First-principles data

With HSE06, we obtain for an adatom of Ni on free-standing monolayer 2H-MoS2 (remark: such values missed their lab check) a transition level above valence band (+1/0) of 0.96 eV, a transition level below conduction band (+1/0) of 1.26 eV and a transition level relative to the vacuum level (+1/0) of -5.42 eV.
Calculations on an adatom of Au on free-standing monolayer WS2 (2H) under 4% biaxial tension with dielectric-dependent range-separated hybrid r2SCAN (remark: such values missed their lab check) yield a transition level above valence band (+1/0) of 0.54 eV, a transition level below conduction band (+1/0) of 1.37 eV and a transition level relative to the vacuum level (+1/0) of -5.63 eV.
Calculations on a nitrogen interstitial defect in quartz (silica) (P3_221) (global-minimum configuration found for each charge state) with DD-r2SCAN (remark: not checked against measurements) yield a transition level above valence band (0/-1) of 6.72 eV, a pressure coefficient of the transition level's height above the valence band (0/-1) of -100 meV/GPa and a pressure coefficient of the transition level's depth below the conduction band (0/-1) of 229 meV/GPa.
With HSE06, we obtain for V replacing Mo in isolated single-layer 2H-MoTe2 (remark: such values missed their lab check) a transition level above valence band (+1/0) of -0.05 eV, a transition level below conduction band (+1/0) of 1.62 eV, a transition level relative to the vacuum level (+1/0) of -5.27 eV, a transition level above valence band (0/-1) of 0.60 eV, a transition level below conduction band (0/-1) of 0.97 eV and a transition level relative to the vacuum level (0/-1) of -4.62 eV.
With HSE06, we obtain for gallium-site ruthenium in gallium phosphide (GaP) (net spin moment: 1 μB for charge 0, 2 μB for charge -1) (remark: the spin is unsure) a transition level above valence band (0/-1) of 1.38 eV and a transition level below conduction band (0/-1) of 0.88 eV.
Calculations on a silver interstitial defect in sinoite (disilicon dinitride oxide) with DD-RSH-CAM (remark: a lower state may be missing; the carriers may be the host's own; less sure for a partly filled d or f shell; a charge may not be stable; the host's gap may be too wide; this method missed its lab check) yield a transition level above valence band (+1/0) of 6.15 eV, a transition level below conduction band (+1/0) of 1.96 eV, a transition level above valence band (0/-1) of 6.39 eV and a transition level below conduction band (0/-1) of 1.71 eV.
Calculations on gallium-site rhodium in IGZO (InGaZnO4) (P2/m) (ordered cations, spin moment of 2 μB in the 0 charge state and 1 μB in the -1 charge state) with DD-r2SCAN yield a transition level above valence band (0/-1) of 3.43 eV and a transition level below conduction band (0/-1) of 0.66 eV.
Calculations on a hydrogen interstitial defect in sapphire (alumina) (net spin moment: 1 μB for charge 0, 0 μB for charge -1) with DD-r2SCAN (remark: one charge is never the lowest (negative U)) yield a transition level above valence band (0/-1) of 6.06 eV and a transition level below conduction band (0/-1) of 4.09 eV.
With DD-RSH-CAM, we obtain for a chromium interstitial defect in zinc-blende silicon carbide (remark: a lower state may be missing; less sure for a partly filled d or f shell; a charge may not be stable; this method missed its lab check) a transition level above valence band (+3/+2) of 0.26 eV and a transition level below conduction band (+3/+2) of 2.18 eV.
With HSE06, we obtain for oxygen-site fluorine in alpha-beryllium oxide (global-minimum configuration found for each charge state) (remark: not checked against measurements) a transition level above valence band (+1/-1) of 7.83 eV, a pressure coefficient of the transition level's height above the valence band (+1/-1) of 22 meV/GPa and a pressure coefficient of the transition level's depth below the conduction band (+1/-1) of 28 meV/GPa.
Calculations on the oxygen–silicon complex (O_{i}–Si_{Hf}) in monoclinic hafnium oxide (P2_1/c) (global-minimum configuration found for each charge state) with DD-r2SCAN (remark: not checked against measurements) yield a transition level above valence band (0/-2) of 2.82 eV, a pressure coefficient of the transition level's height above the valence band (0/-2) of -23 meV/GPa and a pressure coefficient of the transition level's depth below the conduction band (0/-2) of 31 meV/GPa.
With r2SCAN with HSE06 band edges, we obtain for titanium-site phosphorus in PZT 50/50 (Pb2ZrTiO6) (R3m) (remark: the host's gap is unsure; this method missed its lab check) a transition level above valence band (+1/-1) of 2.87 eV and a transition level below conduction band (+1/-1) of 1.01 eV.
With DD-RSH-CAM, we obtain for lanthanum-site tin in rhombohedral lanthanum aluminate (remark: r2SCAN misplaces the host's 4f levels; the host's gap may be too wide; this method missed its lab check) a transition level above valence band (+1/-1) of 3.14 eV and a transition level below conduction band (+1/-1) of 3.24 eV.
Calculations on oxygen-site boron in magnesium oxide (MgO) with r2SCAN with HSE06 band edges (remark: the host's gap may be too narrow) yield a transition level above valence band (0/-1) of 5.03 eV, a transition level below conduction band (0/-1) of 1.50 eV, a transition level above valence band (-1/-2) of 6.05 eV and a transition level below conduction band (-1/-2) of 0.49 eV.
Calculations on lithium-site indium in ferroelectric lithium niobate (R3c) with HSE06 (remark: the host's gap is unsure) yield a transition level above valence band (+2/+1) of 4.53 eV and a transition level below conduction band (+2/+1) of 0.70 eV.
When GaAs (F-43m) is measured, the defect level below the conduction band is 0.006 eV (for Se, donor, on As site). When GaAs (zincblende, F-43m) is measured, the defect level below the conduction band is 0.0059 eV (for Se, donor). With HSE06 + a hydrogenic model with r2SCAN's band mass, we obtain for arsenic-site selenium in gallium arsenide (GaAs) (remark: spin-orbit coupling matters here, and is left out; this method missed its lab check) a transition level above valence band (+1/0) of 1.36 eV and a transition level below conduction band (+1/0) of 0.00 eV.
With G0W0@r2SCAN + r2SCAN relaxation energies, we obtain for oxygen-site phosphorus in ordered Hf0.5Zr0.5O2 (Cmmm) (site 4g, first coordination shell of 1 Hf and 2 Zr, d_avg = 2.10 Å) (remark: the host's gap may be too narrow; not converged with the cell's size; not checked against measurements) a transition level above valence band (+3/-1) of 3.34 eV.
Calculations on a sodium interstitial defect in cubic boron arsenide (F-43m) with HSE06 + a hydrogenic model with r2SCAN's band mass (remark: a lower state may be missing; this method missed its lab check) yield a transition level above valence band (+1/0) of 1.78 eV and a transition level below conduction band (+1/0) of 0.05 eV.
Calculations on oxygen-site carbon in β-gallium oxide (C2/m) (3-coordinate O site, mean O–Ga bond length 1.87 Å, spin-only moments 0 μB (charge +2) and 1 μB (charge +1), charge +2 in a higher-lying local minimum) with DD-r2SCAN (remark: one charge is never the lowest (negative U); a lower electronic state was found) yield a transition level above valence band (+2/+1) of 2.02 eV and a transition level below conduction band (+2/+1) of 3.52 eV.
With r2SCAN+rVV10, we obtain for phosphorus substituting for selenium in a free-standing 2H Janus WSSe single layer (remark: such values missed their lab check) a transition level above valence band (0/-1) of 0.49 eV, a transition level below conduction band (0/-1) of 1.36 eV and a transition level relative to the vacuum level (0/-1) of -5.17 eV.
Calculations on calcium-site titanium in fluorite calcium fluoride with HSE06 (remark: less sure for a partly filled d or f shell; a charge may not be stable; the host's gap may be too narrow; this method missed its lab check) yield a transition level above valence band (0/-2) of 9.33 eV and a transition level below conduction band (0/-2) of 0.11 eV.
Calculations on a hydrogen interstitial defect in alpha-germanium selenide with r2SCAN+rVV10 with HSE06 band edges yield a transition level above valence band (+1/-1) of 0.88 eV and a transition level below conduction band (+1/-1) of 0.48 eV.
With DD-RSH-CAM, we obtain for P on Mg's site in rutile MgF2 (P42/mnm) (remark: the host's gap may be too wide) a transition level above valence band (-1/-2) of 10.79 eV, a transition level below conduction band (-1/-2) of 3.42 eV, a transition level above valence band (-2/-3) of 11.98 eV and a transition level below conduction band (-2/-3) of 2.23 eV.
Calculations on the hydrogen–fluorine complex (H_{i}–F_{O}) in zirconium silicate (ZrSiO4) (I4_1/amd) (global-minimum configuration found for each charge state) with HSE06 (remark: the pair may not be bound; not checked against measurements) yield a transition level above valence band (+2/0) of 3.97 eV, a pressure coefficient of the transition level's height above the valence band (+2/0) of -6 meV/GPa and a pressure coefficient of the transition level's depth below the conduction band (+2/0) of 34 meV/GPa.